DFT results

Calculations on ordered Ga0.6Al0.4Sb (No. 119) with MACE-MPA-0+D3(BJ) (machine-learned potential) yield a volume per atom of 28.8 Å3/atom.